DFT results

At the HSE06 with spin-orbit coupling where it matters, over all directions level, In₂GeSe (space group I4̄2d) (carriers: electrons) shows an electron effective mass of 0.03 m_e.